1. V2S3 [P21/m]: r2SCAN meta-GGA elastic stiffness C44 57.5 GPa, elastic stiffness C55 50.0 GPa, elastic stiffness C66 50.4 GPa, elastic stiffness C15 -2.5 GPa, elastic stiffness C25 6.3 GPa, elastic stiffness C35 13.5 GPa
2. orthorhombic CaNi4O6 [Cmcm, orthorhombic]: r²SCAN+U elastic stiffness C11 303 GPa, elastic stiffness C12 109 GPa, elastic stiffness C13 104 GPa, elastic stiffness C22 277 GPa, elastic stiffness C23 134 GPa, elastic stiffness C33 256 GPa
3. orthorhombic La2RhB10 [Pbam, orthorhombic]: r2SCAN meta-GGA elastic stiffness C11 382 GPa, elastic stiffness C12 134 GPa, elastic stiffness C13 55.4 GPa, elastic stiffness C22 383 GPa, elastic stiffness C23 53.7 GPa, elastic stiffness C33 457 GPa
4. Mn5Cr(PO4)6 [P1]: r²SCAN+U elastic stiffness C11 215 GPa, elastic stiffness C12 97.8 GPa, elastic stiffness C13 107 GPa, elastic stiffness C22 224 GPa, elastic stiffness C23 84.1 GPa, elastic stiffness C33 200 GPa
5. Sr6Pt2Ag [P-31m]: r2SCAN meta-GGA elastic stiffness C11 39.6 GPa, elastic stiffness C12 18.1 GPa, elastic stiffness C13 16.4 GPa, elastic stiffness C33 37.2 GPa, elastic stiffness C44 11.0 GPa, elastic stiffness C15 -0.9 GPa
6. tetragonal Mn3Ni9Ga4 [P4/mmm, tetragonal]: r2SCAN meta-GGA elastic stiffness C11 263 GPa, elastic stiffness C12 92.5 GPa, elastic stiffness C13 165 GPa, elastic stiffness C33 203 GPa, elastic stiffness C44 124 GPa, elastic stiffness C66 85.4 GPa
7. triclinic Sc(NH3)Cl3 [P-1, triclinic]: r²SCAN+rVV10 elastic stiffness C45 2.3 GPa, elastic stiffness C46 -1.8 GPa, elastic stiffness C56 -3.4 GPa
8. orthorhombic MoNi2B4 [Immm, orthorhombic]: r2SCAN meta-GGA elastic stiffness C11 562 GPa, elastic stiffness C12 174 GPa, elastic stiffness C13 165 GPa, elastic stiffness C22 470 GPa, elastic stiffness C23 188 GPa, elastic stiffness C33 561 GPa
9. tetragonal Ba8Bi5Sb [I-4, tetragonal]: r²SCAN+rVV10 elastic stiffness C16 -0.8 GPa
10. monoclinic La4Sn5Ge2 [P2/m, monoclinic]: r2SCAN meta-GGA elastic stiffness C11 98.1 GPa, elastic stiffness C12 42.1 GPa, elastic stiffness C13 42.1 GPa, elastic stiffness C22 98.5 GPa, elastic stiffness C23 42.4 GPa, elastic stiffness C33 98.0 GPa
11. orthorhombic Hf2AlSi3 [Amm2, orthorhombic]: r2SCAN meta-GGA elastic stiffness C44 106 GPa, elastic stiffness C55 102 GPa, elastic stiffness C66 146 GPa
12. SrCr(AsO4)2 [C2/m]: r²SCAN+U elastic stiffness C11 108 GPa, elastic stiffness C12 50.7 GPa, elastic stiffness C13 28.5 GPa, elastic stiffness C22 215 GPa, elastic stiffness C23 55.4 GPa, elastic stiffness C33 112 GPa
13. monoclinic MgH4C4O6 [C2/c, monoclinic]: r2SCAN meta-GGA elastic stiffness C46 -3.9 GPa
14. monoclinic KCo5S8 [C2/m, monoclinic]: r2SCAN meta-GGA elastic stiffness C44 49.6 GPa, elastic stiffness C55 30.7 GPa, elastic stiffness C66 53.0 GPa, elastic stiffness C15 6.7 GPa, elastic stiffness C25 7.1 GPa, elastic stiffness C35 20.6 GPa
15. tetragonal Pt5GaP [P4/mmm, tetragonal]: r2SCAN meta-GGA elastic stiffness C11 314 GPa, elastic stiffness C12 234 GPa, elastic stiffness C13 170 GPa, elastic stiffness C33 355 GPa, elastic stiffness C44 64.3 GPa, elastic stiffness C66 136 GPa
16. monoclinic Ag2Nb4O11 [Cc, monoclinic]: r2SCAN meta-GGA elastic stiffness C44 41.6 GPa, elastic stiffness C55 36.9 GPa, elastic stiffness C66 16.2 GPa, elastic stiffness C15 -10.4 GPa, elastic stiffness C25 -10.4 GPa, elastic stiffness C35 -18.0 GPa
17. monoclinic SrLaMnTaO6 [Pc, monoclinic]: r²SCAN+U elastic stiffness C46 0.0 GPa
18. monoclinic LiMn2O4 (lithium manganese oxide) [C2/m, monoclinic]: r²SCAN+U elastic stiffness C44 49.3 GPa, elastic stiffness C55 64.1 GPa, elastic stiffness C66 68.8 GPa, elastic stiffness C15 -13.4 GPa, elastic stiffness C25 11.7 GPa, elastic stiffness C35 -1.9 GPa
19. tetragonal Ca2CuO2F2 [I4/mmm, tetragonal]: r2SCAN meta-GGA elastic stiffness C11 239 GPa, elastic stiffness C12 127 GPa, elastic stiffness C13 41.2 GPa, elastic stiffness C33 184 GPa, elastic stiffness C44 36.1 GPa, elastic stiffness C66 103 GPa
20. Ti5NbC6 [C2/m]: r2SCAN meta-GGA elastic stiffness C11 543 GPa, elastic stiffness C12 136 GPa, elastic stiffness C13 138 GPa, elastic stiffness C22 543 GPa, elastic stiffness C23 139 GPa, elastic stiffness C33 540 GPa
21. orthorhombic CsFeS2 [Immm, orthorhombic]: r²SCAN+rVV10 (remark: elastically unstable) elastic stiffness C11 67.6 GPa, elastic stiffness C12 7.2 GPa, elastic stiffness C13 15.9 GPa, elastic stiffness C22 48.7 GPa, elastic stiffness C23 6.4 GPa, elastic stiffness C33 27.5 GPa
22. CeAg3F7 [Cm]: r2SCAN meta-GGA elastic stiffness C46 -2.4 GPa
23. monoclinic Sr2PdHfO6 [P2_1/c, monoclinic]: r2SCAN meta-GGA elastic stiffness C44 75.0 GPa, elastic stiffness C55 77.0 GPa, elastic stiffness C66 101 GPa, elastic stiffness C15 -5.5 GPa, elastic stiffness C25 -3.4 GPa, elastic stiffness C35 8.7 GPa
24. monoclinic C10H4O9Sr2 [C2/c, monoclinic]: r²SCAN+rVV10 elastic stiffness C46 -2.8 GPa
25. Fe6Al2C [P4/mmm]: r2SCAN meta-GGA elastic stiffness C11 285 GPa, elastic stiffness C12 89.2 GPa, elastic stiffness C13 117 GPa, elastic stiffness C33 217 GPa, elastic stiffness C44 118 GPa, elastic stiffness C66 36.3 GPa
26. monoclinic Li8Bi2PdO10 [C2/m, monoclinic]: r2SCAN meta-GGA elastic stiffness C11 135 GPa, elastic stiffness C12 45.5 GPa, elastic stiffness C13 36.8 GPa, elastic stiffness C22 204 GPa, elastic stiffness C23 41.1 GPa, elastic stiffness C33 166 GPa
27. BaAuSbTe3 [P21/m]: r²SCAN+rVV10 elastic stiffness C44 19.3 GPa, elastic stiffness C55 15.9 GPa, elastic stiffness C66 34.0 GPa, elastic stiffness C15 -3.8 GPa, elastic stiffness C25 -1.2 GPa, elastic stiffness C35 1.1 GPa
28. cubic Ba4As2Se [Fd-3m, cubic]: r²SCAN+rVV10 elastic stiffness C11 29.5 GPa, elastic stiffness C12 26.7 GPa, elastic stiffness C44 8.7 GPa
29. tetragonal Ca2IrInC [P4/mmm, tetragonal]: r2SCAN meta-GGA elastic stiffness C11 146 GPa, elastic stiffness C12 5.5 GPa, elastic stiffness C13 36.0 GPa, elastic stiffness C33 393 GPa, elastic stiffness C44 46.2 GPa, elastic stiffness C66 11.1 GPa
30. orthorhombic ScPdPtAg [Pmmm, orthorhombic]: r2SCAN meta-GGA elastic stiffness C11 233 GPa, elastic stiffness C12 142 GPa, elastic stiffness C13 115 GPa, elastic stiffness C22 229 GPa, elastic stiffness C23 113 GPa, elastic stiffness C33 217 GPa
31. triclinic CrP4O12 [P-1, triclinic]: r²SCAN+U elastic stiffness C44 42.1 GPa, elastic stiffness C55 36.5 GPa, elastic stiffness C66 26.4 GPa, elastic stiffness C14 0.0 GPa, elastic stiffness C15 -8.8 GPa, elastic stiffness C16 -12.6 GPa
32. orthorhombic Ba3BPS7 [Pnma, orthorhombic]: r²SCAN+rVV10 elastic stiffness C44 16.3 GPa, elastic stiffness C55 14.7 GPa, elastic stiffness C66 13.5 GPa